DFT results

## monoclinic BaSn3S4 (space group No. 6)
DFT (r2SCAN) results
magnetic moment per atom: 0.00 μB/atom

## trigonal SbTe (space group No. 164)
r2SCAN+rVV10 results
magnetic moment per atom: 0.00 μB/atom

## monoclinic Cu2HgSiTe3Se (space group No. 8)
hybrid DFT (HSE06) results
magnetic moment per atom: 0.00 μB/atom

## orthorhombic AuGe2 (space group No. 58)
DFT (r2SCAN) results
magnetic moment per atom: 0.00 μB/atom

## tetragonal lead bismuth oxyiodide (PbBiO2I) (space group No. 107)
DFT (r2SCAN) results
magnetic moment per atom: 0.00 μB/atom

## orthorhombic Pd3Bi2 (space group No. 63)
DFT (r2SCAN) results
magnetic moment per atom: 0.00 μB/atom

## Ca2Sn3O8 (space group C2/m)
r2SCANh results
magnetic moment per atom: 0.00 μB/atom

## monoclinic tantalum trisulphide (space group No. 11)
r2SCAN+rVV10 results
magnetic moment per atom: 0.00 μB/atom

## orthorhombic SrLaIr (space group No. 62)
DFT (r2SCAN) results
magnetic moment per atom: 0.00 μB/atom

## orthorhombic CaNi4O6 (space group No. 63)
r2SCAN+rVV10 results
magnetic moment per atom: 0.00 μB/atom

## kesterite Ag2ZnGeS4 (space group No. 82)
DFT (r2SCAN) results
magnetic moment per atom: 0.00 μB/atom

## tetragonal Al2BiSb (space group No. 115)
r2SCAN+rVV10 results
magnetic moment per atom: 0.00 μB/atom

## tetragonal HfTaSe (space group No. 129)
r2SCAN+rVV10 results
magnetic moment per atom: 0.00 μB/atom

## spinel Sn3N4 (space group Fd-3m)
DFT (r2SCAN) results
magnetic moment per atom: 0.00 μB/atom

## tetragonal AgSnTe2 (space group No. 123)
r2SCAN+rVV10 results
magnetic moment per atom: 0.00 μB/atom

## TaCoSi (space group Pnma)
r2SCAN+rVV10 results
magnetic moment per atom: 0.00 μB/atom